{"compound": "CrO", "space_group": "Cmcm", "system": "start: r²SCAN", "method": "spin-polarised G0W0@r²SCAN", "r²SCAN-based G₀W₀ offset of the lowest unoccupied d level above the conduction band edge [eV]": 0.00}
{"compound": "MnO₂H", "space_group": "Cc, No. 9", "method": "r²SCAN+U+rVV10", "density [g/cm3]": 3.96, "expt.": "MnO2H (manganite, P21/c): density 4.33 g/cm³ (given as specific gravity)"}
{"compound": "Hf₂GeSb₃", "space_group": "P-4m2, No. 115", "method": "DFT-r2SCAN", "E_form [eV/atom]": -0.49}
{"compound": "Ruddlesden–Popper Li₇O₂Br₃", "method": "DFT-PBE", "E_form [eV/atom]": -1.60}